r2SCAN+rVV10 gives an orthorhombic (Pca2_1) Hf0.5Zr0.5O2(001) ferroelectric capacitor with Pd(110) electrodes at zero bias (8 cation planes thick, ordered alloy, fcc Pd strained to fit the film, abrupt single-domain model, polarization counted from cubic fluorite, polarized from bottom to top, with one O moved from the film's outermost layer into the electrode at the bottom interface, one per 79 Å², neutral cell, planes counted from the interface that the polarization points away from) (remark: not checked against measurements; an electrode reconstructed; the defect may be spread over several sites) a mean cation Bader charge in cation plane 1 of 2.57 e, a mean cation Bader charge in cation plane 2 of 2.66 e, a mean cation Bader charge in cation plane 3 of 2.67 e, a mean cation Bader charge in cation plane 4 of 2.67 e, a mean cation Bader charge in cation plane 5 of 2.67 e and a mean cation Bader charge in cation plane 6 of 2.67 e.

r2SCAN+rVV10 predicts that the short-circuited TiN(111)/Pca2_1-Hf0.5Zr0.5O2(001)/TiN(111) heterostructure with each electrode terminated by its Ti plane (8 cation planes thick, ordered alloy, rock-salt TiN strained to fit the film, abrupt single-domain model, polarization counted from cubic fluorite, with Al in place of the metal of the electrode's first plane at its top interface, polarized away from the top interface, planes counted from the interface that the polarization points away from) (remark: not checked against measurements; the film became distorted at an interface) has a mean cation Bader charge in cation plane 1 of 2.33 e, a mean cation Bader charge in cation plane 2 of 2.67 e, a mean cation Bader charge in cation plane 3 of 2.67 e, a mean cation Bader charge in cation plane 4 of 2.67 e, a mean cation Bader charge in cation plane 5 of 2.67 e and a mean cation Bader charge in cation plane 6 of 2.63 e.

r2SCAN+rVV10 predicts that a short-circuited capacitor of tetragonal P4mm KNbO3(001) with Co-terminated CoAl(001) electrodes (16 cation planes thick, ending in NbO2 below and KO above, CsCl-type CoAl strained to fit the film, abrupt single-domain model, polarized toward the top interface, planes counted from the interface that the polarization points away from) (remark: not checked against measurements) has a mean cation Bader charge in cation plane 1 of 2.54 e, a mean cation Bader charge in cation plane 2 of 0.84 e, a mean cation Bader charge in cation plane 3 of 2.85 e, a mean cation Bader charge in cation plane 4 of 0.83 e, a mean cation Bader charge in cation plane 5 of 2.86 e and a mean cation Bader charge in cation plane 6 of 0.83 e.

r2SCAN+rVV10 gives a shorted capacitor of polar (Pca21) Hf0.5Zr0.5O2 (001) on Ti-ended TiN(111) and under Ir(111) (8 cation planes thick, ordered alloy, rock-salt TiN and fcc Ir strained to fit the film, abrupt single-domain model, polarization counted from cubic fluorite, polarized toward the top interface, planes counted from the interface that the polarization points away from) (remark: not checked against measurements; the top electrode is strained by up to 6.9%) a mean cation Bader charge in cation plane 1 of 2.27 e, a mean cation Bader charge in cation plane 2 of 2.66 e, a mean cation Bader charge in cation plane 3 of 2.66 e, a mean cation Bader charge in cation plane 4 of 2.67 e, a mean cation Bader charge in cation plane 5 of 2.67 e and a mean cation Bader charge in cation plane 6 of 2.67 e.

r2SCAN+rVV10 predicts that a shorted capacitor of monoclinic (P21/c) Hf0.5Zr0.5O2 (001) between RuAl(110) electrodes (8 cation planes thick, ordered alloy, clamped to the polar phase's lattice, twofold axis a along the polar phase's long axis, CsCl-type RuAl strained to fit the film, abrupt single-domain model, planes counted from an interface, mean of both sides) (remark: not checked against measurements) has a mean cation Bader charge in cation plane 1 of 2.45 e, a mean cation Bader charge in cation plane 2 of 2.66 e, a mean cation Bader charge in cation plane 3 of 2.66 e and a mean cation Bader charge in cation plane 4 of 2.66 e.

r2SCAN+rVV10 gives a shorted capacitor of polar (Pca21) Hf0.5Zr0.5O2 (001) between W(110) electrodes (8 cation planes thick, ordered alloy, bcc W strained to fit the film, abrupt single-domain model, polarization counted from cubic fluorite, with Mo in place of all the outermost cations and 1 O added for each outermost cation at its top interface, polarized away from the top interface, planes counted from the interface that the polarization points away from) (remark: not checked against measurements) a mean cation Bader charge in cation plane 1 of 2.09 e, a mean cation Bader charge in cation plane 2 of 2.67 e, a mean cation Bader charge in cation plane 3 of 2.67 e, a mean cation Bader charge in cation plane 4 of 2.67 e, a mean cation Bader charge in cation plane 5 of 2.67 e and a mean cation Bader charge in cation plane 6 of 2.67 e.

r2SCAN+rVV10 gives a shorted capacitor of polar (Pca21) Hf0.5Zr0.5O2 (001) on Ti-ended TiN(111) and under Ta(110) (8 cation planes thick, ordered alloy, rock-salt TiN and bcc Ta strained to fit the film, abrupt single-domain model, polarization counted from cubic fluorite, polarized toward the top interface, planes counted from the interface that the polarization points away from) (remark: not checked against measurements) a mean cation Bader charge in cation plane 1 of 2.23 e, a mean cation Bader charge in cation plane 2 of 2.66 e, a mean cation Bader charge in cation plane 3 of 2.67 e, a mean cation Bader charge in cation plane 4 of 2.67 e, a mean cation Bader charge in cation plane 5 of 2.67 e and a mean cation Bader charge in cation plane 6 of 2.67 e.

r2SCAN+rVV10 predicts that tetragonal (P4mm) KNbO3(001) sandwiched between short-circuited Rh(001) electrodes (16 cation planes thick, ending in NbO2 below and KO above, fcc Rh strained to fit the film, abrupt single-domain model, polarized toward the top interface, planes counted from the interface that the polarization points away from) (remark: not checked against measurements) has a mean cation Bader charge in cation plane 1 of 2.57 e, a mean cation Bader charge in cation plane 2 of 0.84 e, a mean cation Bader charge in cation plane 3 of 2.84 e, a mean cation Bader charge in cation plane 4 of 0.83 e, a mean cation Bader charge in cation plane 5 of 2.85 e and a mean cation Bader charge in cation plane 6 of 0.83 e.